1. CaBeH4 (Cmcm): DFT-HSE06 calculated lowest direct bandgap 5.15 eV